Computed values

wurtzite ZnO, pair made of F incorporated on the O sublattice and Ag incorporated on the Zn sublattice, charge +1, spin 1/2, about Cs symmetry, nucleus: Ag with 3 O at 2.05 to 2.14 Å, part of the defect and with the most spin
functional: DFT-HSE06
remark: transition-metal guests' couplings missed their lab check; the orbital term is left out, and may be large
¹⁰⁷Ag A-tensor principal component (smallest in magnitude): 47.9 MHz
intermediate-magnitude principal value of the ¹⁰⁷Ag hyperfine tensor: 56.9 MHz
largest-magnitude principal value of the ¹⁰⁷Ag hyperfine tensor: 136 MHz
core-polarization part of the isotropic ¹⁰⁷Ag hyperfine coupling: 16.0 MHz